Task: estimate the rMS-RPBEl result for Co6ZnGaSn4 in No. 191.
Answer: density of states within about 0.4 eV of the Fermi level 0.669 states/eV per atom, spin polarisation near the Fermi level -48.38 % and largest spin moment on one atom 0.879 μB

Task: estimate the PBEsol result for Fe4Ir in I4/m (+2% uniaxial strain along [110]).
Answer: density of states within about 0.2 eV of the Fermi level 0.954 states/eV per atom, spin polarisation near the Fermi level 3.54 %, largest spin moment on one atom 2.483 μB, energy relative to the unstrained cell 2.756 meV/atom and uniaxial stress, positive in tension 3.675 GPa

Q: What does PBEsol give for RbCsAgAu3P2 in No. 8?
A: The bulk modulus is 34 GPa.

Task: estimate the r²SCAN result for GaAl2As3 in No. 31.
Answer: formation energy -0.57 eV per atom